Ga substituting for Zn (site 1 of 3) in CdHg2Zn3S6 (space group P3m1) (1 in 12) was studied in optB88-vdW (remark: doubtful: it includes the strain energy of another functional's geometry), where its ΔE_sub equals 0.81 eV. Within PET-OMAD-S (machine-learned potential), the Si_Ga defect in Au1 Ga1 Sc1 (space group P-6m2, hexagonal) (1 in 12) is found to have a ΔE_sub of -0.17 eV. The Ba_La defect in In2 La1 Sn1 (space group P4/mmm, tetragonal) (1 in 8) was studied in vdW-DF3-opt1 (remark: doubtful: it includes the strain energy of another functional's geometry), where its ΔE_sub equals 0.84 eV. Ni substituting for Zn in wurtzite ZnTe (space group P63mc) (1 in 18) was studied in HSE06 (remark: doubtful: it includes the strain energy of another functional's geometry), where its ΔE_sub equals 1.20 eV. Ga substituting for Sn (site 1 of 2) in MgZnSn2As4 (space group I-4) (1 in 10) was studied in MS2 (remark: doubtful: it includes the strain energy of another functional's geometry), where its ΔE_sub equals 0.31 eV. The Pd_Cu defect in Cu1 S1 Tl1 (space group P4/nmm, tetragonal) (1 in 8) was studied in HSE06 (remark: doubtful: it includes the strain energy of another functional's geometry), where its ΔE_sub equals 0.53 eV. Al substituting for Zn in YInZnS3 (space group Cmcm) (1 in 6) was studied in r2SCAN, where its ΔE_sub equals 0.61 eV. Within r2SCAN+SOC, the Ag_Pt defect in Pt1 Y2 (space group Pnma, orthorhombic) (1 in 8) (remark: doubtful: it includes the strain energy of another functional's geometry) is found to have a ΔE_sub of 2.36 eV. Se substituting for As in a sheet of AsP3 (1 in 12) was studied in r2SCAN+rVV10, where its ΔE_sub equals 0.84 eV. Within r2SCAN+D3(BJ), vanadium at the W position (next to 1 S and 5 Se) in S3 Se5 Ta1 W3 (space group P1, triclinic) (1 in 6) is found to have a ΔE_sub of -0.25 eV. Within r2SCAN, the Al_Co defect in Co1 Sn1 Y1 (space group Pnma, orthorhombic) (1 in 8) is found to have a ΔE_sub of -0.10 eV. Within r2SCAN+D3(BJ)-ATM, the Sb_As defect (site 1 of 3) in As4 Cu1 Ge3 (space group Pmn2_1, orthorhombic) (1 in 16) is found to have a ΔE_sub of 0.43 eV.